r²SCAN+U and HSE06 gives Cr3B7O13Br (F-43c, #219) an electronic contribution to the dielectric constant of 3.37, an ionic permittivity of 5.84, a refractive index of 1.83, a linear birefringence of 0.000, a reflectance in the transparent region below the gap of 0.087 and an electronic polarizability of 23.6 Å³ per formula unit. HSE06 predicts that Ag3BiS3 (R3c, #161) has an electronic contribution to the dielectric constant of 7.72, a refractive index of 2.78, a linear birefringence of 0.102, a reflectance in the transparent region below the gap of 0.221 and an electronic polarizability of 26.4 Å³ per formula unit. HSE06 gives Rb2PtC2 (P-3m1, #164) an electronic contribution to the dielectric constant of 5.29, a refractive index of 2.30, a linear birefringence of 1.290, a reflectance in the transparent region below the gap of 0.155 and an electronic polarizability of 18.4 Å³ per formula unit. HSE06 predicts that K3Nb3O6(BO3)2 (P31m) has an electronic contribution to the dielectric constant of 3.80, a refractive index of 1.95, a linear birefringence of 0.014, a reflectance in the transparent region below the gap of 0.104 and an electronic polarizability of 30.6 Å³ per formula unit.